{"compound": "CrGe4", "space_group": "Pmma, #51", "method": "r2SCAN meta-GGA", "maximum magnetic moment on an individual atom [Bohr magnetons]": 2.63, "magnetisation μ0M [T]": 0.00, "magnitude of the spin polarisation P at the Fermi energy [%]": 0.00}
{"compound": "Ga3CuO6", "space_group": "Pc, #7", "method": "r2SCAN meta-GGA", "formation energy [eV atom⁻¹]": -1.68}
{"compound": "As4Te4ICl3", "space_group": "R3m, #160", "system": "light: 520, lifetime: 1, gap: HSE06, bands: semilocal", "method": "AMSET (on r²SCAN's bands)", "electron mobility μn in the solar cell [cm2/V·s]": 86.9, "hole mobility μp in the solar cell [cm2/V·s]": 17.0}
{"compound": "cubic diamond (C)", "method": "r2SCAN meta-GGA", "calculated band-gap energy [eV]": 4.33, "lab value": "band gap 5.4 eV (diamond, 300 K)"}
{"compound": "In2NiO4", "space_group": "Imma, #74", "method": "r²SCAN+U", "modulus of rigidity (G) [GPa]": 53, "Young modulus [GPa]": 144}
{"compound": "Mn3As", "space_group": "P4/nmm, #129", "method": "r²SCAN+rVV10", "mean atomic volume [Å^3/atom]": 15.1}
{"compound": "GaMoTe2", "space_group": "Pnnm", "method": "r²SCAN+rVV10", "net magnetic moment μ [μB per atom]": 0.00}
{"compound": "Sc6Ge", "space_group": "P63/m, #176", "method": "r2SCAN meta-GGA", "remark": "the magnetic order is undecided", "maximum magnetic moment on an individual atom [Bohr magnetons]": 0.25, "magnetisation μ0M [T]": 0.11, "magnitude of the spin polarisation P at the Fermi energy [%]": 9, "min(E_non-FM) − EFM [meV per magnetic atom]": 0.0}
{"compound": "CuCoVTiCa", "space_group": "P4/nmm, #129", "method": "r2SCAN meta-GGA", "mean atomic volume [Å^3/atom]": 17.1}
{"compound": "PtCo2S3", "space_group": "P-4m2, #115", "method": "r²SCAN+rVV10", "calculated band-gap energy [eV]": 0.65}
{"compound": "GeSe", "space_group": "Cmcm", "method": "r²SCAN+rVV10", "net magnetic moment μ [μB per atom]": 0.00}
{"compound": "PdDy2GeO6", "space_group": "Imma, #74", "method": "r2SCAN meta-GGA", "mean atomic volume [Å^3/atom]": 12.4}